Computed values

- Pd3AuBi2Sb6 (space group R-3), neutral Bi vacancy, 48-atom cell, from the pure elements: HSE (remark: doubtful: it includes the strain energy of another functional's geometry) ΔEf 1.26 eV
- Al7P6As (space group #44), neutral missing phosphorus atom (V_{P}) (site 1 of 3), supercell size: 28 atoms, reference: pure elements: SevenNet-0 (machine-learned potential) ΔEf 3.69 eV
- Mo2C (space group #58), neutral missing carbon atom (V_{C}), Mo-rich limit, 24-atom supercell: vdW-DF2 (remark: doubtful: it includes the strain energy of another functional's geometry) ΔEf 0.12 eV
- InGa3Al3N7 (space group R3m), neutral Ga vacancy (site 1 of 3), 42-atom cell, from the pure elements: r2SCAN+rVV10 (remark: doubtful: it includes the strain energy of another functional's geometry) ΔEf 7.33 eV
- ordered Cs0.5K0.5InI2 (space group #10), neutral antisite potassium on the indium sublattice (K_{In}) (site 2 of 2), supercell size: 32 atoms, reference: pure elements: LDA ΔEf -2.36 eV
- Ca2Pt3Sb (space group R-3m), neutral Ca-on-Sb antisite, 24-atom cell, from the pure elements: r²SCAN ΔEf 1.35 eV
- WB2 (space group R-3m), neutral B interstitial, 36-atom cell, B-rich: GGA-PBEsol ΔEf 1.46 eV
- Ga6P3As2Sb (space group Cm), neutral As vacancy (site 1 of 2), 36-atom cell, from the pure elements: LDA (remark: doubtful: it includes the strain energy of another functional's geometry) ΔEf 2.71 eV
- ScHf3Zr2 (space group #189), neutral missing zirconium atom (V_{Zr}), supercell size: 48 atoms, reference: pure elements: SevenNet-0 (machine-learned potential) ΔEf 1.59 eV
- WV3Se8, neutral missing vanadium atom (Va_{V}) (site 3 of 3) in a sheet, supercell size: 36 atoms, reference: pure elements: HSE (remark: doubtful: it includes the strain energy of another functional's geometry) ΔEf 5.99 eV
- Ga6PSb5 (space group #156), neutral antimony self-interstitial (Sb_{i}), supercell size: 36 atoms, reference: pure elements: r2SCAN+D3(BJ) ΔEf 1.80 eV
- Rb2PdAgF6 (space group #139), neutral missing fluorine atom (V_{F}) (site 2 of 2), supercell size: 30 atoms, reference: pure elements: GGA-PBEsol ΔEf 2.69 eV
- ordered SrTa0.5Nb0.5O3 (space group #123), neutral missing oxygen atom (V_{O}) (next to 1 Nb and 1 Ta), supercell size: 30 atoms, reference: pure elements: OFR2 (remark: doubtful: it includes the strain energy of another functional's geometry) ΔEf 6.16 eV
- Zr5Rh2Pt (space group #69), neutral boron interstitial (B_{i}), supercell size: 32 atoms, reference: pure elements: PET-OMat-S (machine-learned potential) ΔEf -0.06 eV
- MgZr3N (space group #47), neutral antisite magnesium on the zirconium sublattice (Mg_{Zr}) (site 2 of 2), supercell size: 30 atoms, reference: pure elements: r²SCAN ΔEf 1.22 eV
- FrRbSb3 (space group #69), neutral antisite francium on the rubidium sublattice (Fr_{Rb}), supercell size: 30 atoms, reference: pure elements: GGA-PBEsol (remark: doubtful: it relaxed to a cell whose proportions differ from the given one's by over 8%) ΔEf 0.11 eV
- Fe2Co5Si (space group #55), neutral antisite silicon on the iron sublattice (Si_{Fe}), supercell size: 32 atoms, reference: pure elements: PET-OMat-S (machine-learned potential) ΔEf -1.20 eV
- NbWTe4 (space group #164), neutral missing tellurium atom (V_{Te}) (site 4 of 4), supercell size: 48 atoms, reference: pure elements: MACE-MPA-0 (machine-learned potential) (remark: doubtful: it includes the strain energy of another functional's geometry) ΔEf 2.53 eV
- Al4CN2O (space group #121), neutral antisite carbon on the nitrogen sublattice (C_{N}), supercell size: 40 atoms, reference: pure elements: GGA-PBEsol ΔEf 4.46 eV
- Hf3BSe3 (space group P21/m), neutral B vacancy, 28-atom cell, from the pure elements: r²SCAN ΔEf 2.94 eV
- In2Ga6As3Sb5 (space group Fmm2), neutral Sb interstitial, 32-atom cell, from the pure elements: r²SCAN ΔEf 3.50 eV
- HfZr3NbN5 (space group #107), neutral carbon interstitial (C_{i}), supercell size: 50 atoms, reference: pure elements: r²SCAN (remark: doubtful) ΔEf 5.61 eV
- La12AgAl3 (space group #123), neutral missing lanthanum atom (V_{La}) (site 2 of 5), supercell size: 32 atoms, reference: pure elements: PET-OMat-S (machine-learned potential) (remark: doubtful: the cell's symmetry or starting geometry may have kept it from a lower structure) ΔEf 0.99 eV
- RhPdZnGa (space group P4mm), neutral Rh-on-Ga antisite, 32-atom cell, from the pure elements: r2SCAN+D3(BJ)-ATM ΔEf 1.56 eV
- Zr5Sn3C (space group P63/mcm), neutral Sn-on-Zr antisite (8-fold site), 36-atom cell, from the pure elements: PET-MAD-S 1.6 (machine-learned potential) ΔEf 1.49 eV
- K2AuBr4 (space group #123), neutral missing gold atom (V_{Au}), supercell size: 28 atoms, reference: pure elements: vdW-DF3-opt2 (remark: doubtful: it includes the strain energy of another functional's geometry) ΔEf 0.43 eV
- NbCoAl (space group Amm2), neutral Al-on-Co antisite (site 2 of 3), 36-atom cell, from the pure elements: MACE-MPA-0 (machine-learned potential) ΔEf 0.46 eV
- TiCuAl2 (space group #1), neutral antisite copper on the aluminum sublattice (Cu_{Al}) (next to 9 Al and 3 Cu), supercell size: 36 atoms, reference: pure elements: GGA-PBEsol ΔEf 0.23 eV
- HfTi2Si2 (space group P4/mbm), neutral C interstitial, 30-atom cell, from the pure elements: GGA-PBEsol ΔEf 0.12 eV
- CaNi2In2 (space group #139), neutral antisite calcium on the indium sublattice (Ca_{In}), supercell size: 25 atoms, reference: pure elements: HSE (remark: doubtful: it includes the strain energy of another functional's geometry) ΔEf 0.59 eV
- SrLaPt2P2 (space group #194), neutral oxygen interstitial (O_{i}), supercell size: 36 atoms, reference: pure elements: rev-vdW-DF2 (remark: doubtful: it includes the strain energy of another functional's geometry) ΔEf -3.12 eV
- RbAg2PS2Se2 (space group #5), neutral missing sulfur atom (V_{S}), supercell size: 32 atoms, reference: pure elements: GGA-PBEsol ΔEf 1.31 eV